Calculated properties

A neutral H interstitial in C in Fmmm (24-atom cell) was studied in HSEsol (remark: doubtful), where its net spin moment of the cell equals 1 μB. Within PBE, a neutral S vacancy in galena (PbS) in Fm-3m (32-atom cell) (remark: doubtful: the moment doesn't fit the electron count, so bands are partly filled on this k-mesh) is found to have a net spin moment of the cell of 0.750 μB and a largest spin moment on one atom of 0.031 μB. Within PBEsol, a neutral v_Zn center (site 4 of 4) in CdS4SeZn4 in Imm2, #44 (simulation box of 30 atoms) (remark: doubtful: the moment doesn't fit the electron count, so bands are partly filled on this k-mesh) is found to have a net spin moment of the cell of 0.614 μB and a largest spin moment on one atom of 0.094 μB. A Cr_Ti center in cubic O3SrTi in Pm-3m, #221 (1 out of 8) was studied in PBE, where its net spin moment of the cell equals 2.001 μB and its largest spin moment on one atom equals 1.836 μB. Within PBEsol, a neutral Ca vacancy (10-fold site) in Ca3In2As4 in Pnnm (36-atom cell) (remark: doubtful) is found to have a net spin moment of the cell of 0.339 μB and a largest spin moment on one atom of 0.022 μB. A neutral v_Cd center (site 4 of 4) in Cd6SSe5 in R3, #146 (simulation box of 24 atoms) was studied in r²SCAN+D4 (remark: doubtful: the moment doesn't fit the electron count, so bands are partly filled on this k-mesh), where its net spin moment of the cell equals 1.472 μB and its largest spin moment on one atom equals 0.246 μB. A neutral Hg vacancy in Cd3HgTe4 in Pm (32-atom cell) was studied in PBEsol (remark: doubtful: the moment doesn't fit the electron count, so bands are partly filled on this k-mesh), where its net spin moment of the cell equals 0.857 μB and its largest spin moment on one atom equals 0.087 μB. A Ga_Pb center in tetragonal O3PbTi (dopant: Ga, 12.5%) was studied in LDA, where its net spin moment of the cell equals 1 μB and its largest spin moment on one atom equals 0.499 μB. Within LDA, P substituting for O in HCdOCl in P63mc (1 in 8) is found to have a net spin moment of the cell of 0.914 μB and a largest spin moment on one atom of 0.211 μB. Within PBE+D3(BJ), a neutral v_Mg center in MgO2Zn in P-4m2, #115 (simulation box of 32 atoms) is found to have a net spin moment of the cell of 2 μB and a largest spin moment on one atom of 0.258 μB. An Al_Si center in GeMg2N4Si in P2_1, #4 (1 out of 4) was studied in PBEsol+D3 (remark: doubtful: the moment doesn't fit the electron count, so bands are partly filled on this k-mesh), where its net spin moment of the cell equals 0.870 μB and its largest spin moment on one atom equals 0.144 μB. A neutral H_i center in enargite-type Cu3PS4 (simulation box of 32 atoms) was studied in PBE (remark: doubtful), where its net spin moment of the cell equals 0.412 μB and its largest spin moment on one atom equals 0.065 μB. N substituting for O (site 5 of 7) in Na2Mn3O7 in P-1 (1 in 14) was studied in LDA+U, where its net spin moment of the cell equals 17 μB and its largest spin moment on one atom equals 2.967 μB. A neutral v_Si center (site 7 of 9) in GeSi3 in P3m1, #156 (simulation box of 48 atoms) was studied in PBEsol (remark: doubtful), where its net spin moment of the cell equals 0.223 μB and its largest spin moment on one atom equals 0.012 μB. A Cd_Ti center in α-Cl3Ti (dopant: Cd, 12.5%) was studied in PBEsol, where its net spin moment of the cell equals 5.994 μB and its largest spin moment on one atom equals 0.886 μB. A neutral H_i center in BrCs in I4/mmm, #139 (-1.5% biaxial strain in the (001) plane, 32-atom supercell) was studied in PBE, where its net spin moment of the cell equals 1 μB. A Ga_Ni center in Na2NiO2 in C2/m, #12 (1 out of 7) was studied in BLYP, where its net spin moment of the cell equals 1 μB and its largest spin moment on one atom equals 0.379 μB. Within r2SCAN, a Te_I center in ClI2K3 in P-3m1, #164 (1 out of 8) is found to have a net spin moment of the cell of 1 μB. Within r²SCAN+D3(BJ), a neutral v_Sn center in HfPtSe6Sn in P3m1, #156 (simulation box of 36 atoms) (remark: doubtful) is found to have a net spin moment of the cell of 0.224 μB and a largest spin moment on one atom of 0.207 μB. Within PBE, a neutral v_As center (site 3 of 3) in Al4As3Sb in P3m1, #156 (simulation box of 32 atoms) (remark: doubtful) is found to have a net spin moment of the cell of 0.307 μB and a largest spin moment on one atom of 0.015 μB. A Sn_In center (4-fold site) in CIn2S in P3m1, #156 (5.56% Sn-doped, at a (0001) biaxial strain of +1% (ordered structure's axes)) was studied in PBEsol (remark: doubtful), where its net spin moment of the cell equals 0.334 μB and its largest spin moment on one atom equals 0.058 μB. A P_Se center (next to 6 Bi) in Bi3InS3Se3 in Cm, #8 (1 out of 9) was studied in LDA (remark: doubtful), where its net spin moment of the cell equals 0.486 μB and its largest spin moment on one atom equals 0.040 μB. Within r2SCAN, a neutral Mg-on-Al antisite (4-fold site) in MgAl2O4 in Imma (28-atom cell) (remark: doubtful) is found to have a net spin moment of the cell of 0.996 μB. A Ba_Cs center in CsH2K in R-3m, #166 (1 out of 7) was studied in PBEsol (remark: doubtful: the k-mesh, or the interpolation on it, may be too coarse), where its net spin moment of the cell equals 0.406 μB and its largest spin moment on one atom equals 0.043 μB. Within PBE, a neutral S_W center in a sheet of SSeW (simulation box of 36 atoms) (remark: doubtful) is found to have a net spin moment of the cell of 1.997 μB. A neutral Si vacancy (site 4 of 5) in SnSi5C6 in P3m1 (48-atom cell) was studied in PBEsol (remark: doubtful), where its net spin moment of the cell equals 0.122 μB and its largest spin moment on one atom equals 0.013 μB. A neutral Li interstitial in Li2CrO4 in Cmcm (28-atom cell) was studied in r²SCAN+rVV10, where its net spin moment of the cell equals 1 μB and its largest spin moment on one atom equals 0.392 μB. Within LDA, a neutral v_In center in AsIn4Sb3 in P-43m, #215 (simulation box of 32 atoms) (remark: doubtful) is found to have a net spin moment of the cell of 0.922 μB. A neutral Zr vacancy in ZrO2 in P42/nmc (24-atom cell) was studied in PBEsol, where its net spin moment of the cell equals 4 μB and its largest spin moment on one atom equals 0.617 μB. As substituting for Se in BaNiSe2 in R-3m (1 in 16) was studied in PBEsol (remark: doubtful: the moment doesn't fit the electron count, so bands are partly filled on this k-mesh), where its net spin moment of the cell equals 3.124 μB and its largest spin moment on one atom equals 1.104 μB. A neutral Nb_Co center in cubic Laves phase Co2Nb (simulation box of 24 atoms) was studied in PBEsol (remark: doubtful), where its net spin moment of the cell equals 0.031 μB. A neutral v_Mg center (site 1 of 2) in GeMg2O6Si in R3, #146 (simulation box of 40 atoms) was studied in LAK, where its net spin moment of the cell equals 2 μB and its largest spin moment on one atom equals 0.306 μB.